compound & symmetry & system & functional & remark & anisotropic component (A∥ − A_iso)/2 of the ⁹¹Zr hyperfine tensor [MHz] \\
\hline
monoclinic zirconium dioxide & P21/c & Si-for-Zr substitution neighboring a C-for-O substitution (Si_{Zr}–C_{O}), charge +3, spin 1/2, on the O site with 3 Zr at a mean 2.09 Å, about C1 symmetry, nucleus: Zr with 7 O at 2.03 to 2.35 Å, 3.37 Å from the atom with the most spin & PBEsol on HSE06 geometries & the isotropic part lacks core polarization & -1.21 \\